{"formula": "N dangling bond (backed by three Ga) with added H near the interface of Al2O3 on GaN(0001)", "case": "N-face GaN(000-1)/Al2O3, interface no. 2, 1.2 Å on the GaN side", "xc": "DFT-HSE06", "remark": "one site in one model; a lower structure may be missing; not checked against measurements", "binding energy (positive if bound) relative to interstitial H 5.1 Å into the GaN (Fermi level at the VBM of GaN) [eV]": 1.75, "binding energy (positive if bound) relative to interstitial H 5.1 Å into the GaN (Fermi level at mid-gap of GaN) [eV]": 3.03, "binding energy (positive if bound) relative to interstitial H 5.1 Å into the GaN (Fermi level at the CBM of GaN) [eV]": 2.34}
{"formula": "N dangling bond (backed by three Ga) with added H near the interface of Al2SiO5 on GaN(0001)", "case": "N-face GaN(000-1)/Al2SiO5, interface no. 2, 1.2 Å on the GaN side", "xc": "DFT-HSE06", "remark": "one site in one model; a lower structure may be missing; not checked against measurements", "binding energy (positive if bound) relative to interstitial H 5.1 Å into the GaN (Fermi level at the VBM of GaN) [eV]": 1.96, "binding energy (positive if bound) relative to interstitial H 5.1 Å into the GaN (Fermi level at mid-gap of GaN) [eV]": 3.33, "binding energy (positive if bound) relative to interstitial H 5.1 Å into the GaN (Fermi level at the CBM of GaN) [eV]": 2.45}